Calculated properties

AlHfN2Y (C2/m, #12)
functional: PET-OMAD-S (machine-learned potential)
remark: doubtful: it includes the strain energy of another functional's geometry
mixing enthalpy with respect to R-3m Al2HfN2 and R-3m Y2HfN2: -60.16 meV atom⁻¹